compound	system	theory	remark	log10 of the equilibrium fractional coverage by the intact molecule, ignoring reactions (250 °C)
amorphous SiO2 with 4.1 OH per nm², carrying the product of O-H* + Mo(PhEt)2 → O-Mo(PhEt)(PhEt·H)*	H2 adsorbed, lateral cell area 1.45 nm², under 10 Pa of gas	transition-state theory on optB88-vdW//r²SCAN+rVV10	not checked against measurements; one patch of a glass that a learned potential made; the precursor's own reaction is doubtful; the slab has a lower form	-7.5